With AM05, we obtain for Ag1 Au1 Cs2 F6 (I4/mmm) (remark: doubtful: it includes the strain energy of another functional's geometry) a formation energy of -1.8 eV per atom.

Calculations on the (001) surface of MnAu2Ag6 (C2/m) (12.1 Å film) with DFT-r2SCAN yield a mean nearest-neighbour distance of 2.823 Å, a slab thickness between the outermost nuclei of 10.17 Å and a shortest interatomic distance of 2.768 Å.

With MS-B86bl, we obtain for the Ba1 Ga2 In2 (100) surface (I4/mmm) (4.7 Å film) a density of states N(E) averaged over approximately EF ± 0.2 eV of 0.732 states/eV per atom.

Calculations on neutral germanium on the cobalt site (Ge_Co) in Co2 Ga1 Ge1 (Fm3̄m) (32-atom cell) with DFT (LDA) yield a density of states N(E) averaged over approximately EF ± 0.4 eV of 0.660 states/eV per atom, a degree of spin polarisation around EF of -7.93 %, a total spin moment per cell of 6.492 Bohr magnetons and a highest spin magnetic moment among all atomic sites of 0.512 Bohr magnetons.

Calculations on As1 Sc1 Se1 (I4/mmm) with DFT-PBEsol yield a computed energy separation between the highest filled and lowest empty states of 0.000 eV.

With DFT-HSE06, we obtain for the Ag1 Cu5 (010) surface (Cmmm) (16.4 Å film) (remark: doubtful: it includes the strain energy of another functional's geometry) a specific surface energy of 1.5 J/m^2.

With vdW-DF2, we obtain for the (11-20) surface of NbWSi2C4 (P3m1) (6.3 Å film) a computed band gap of 0.0 eV.

With r2SCAN+SOC, we obtain for Sb substituting for Te in HfTiSe3Te (P3m1) (1 in 4) a density of states N(E) averaged over approximately EF ± 0.4 eV of 0.367 states/eV per atom.

Calculations on Ga1 Ni2 P1 (P2₁/c) with DFT-PBEsol yield an average volume per atom of 12 Å³ per atom.

With BLYP, we obtain for a slab model of the (100) surface of Fe7 Ni3 (about 13 Å thick ({110} on the underlying cubic axes), with Co for the outermost Fe) a net magnetic moment μ of 1.9 μB/atom.

Calculations on lanthanum replacing barium (La_Ba) (18-fold site) in Ba3 Ga5 (P6₃/mmc) (1 in 12) with DFT-r2SCAN yield a substitutional energy of 0.6 eV.

Calculations on a (110) film of Nb2WMo (about 9 Å thick, with Cu for the outermost Mo) with DFT-PBEsol yield an E_vac − EF of 4.4 eV.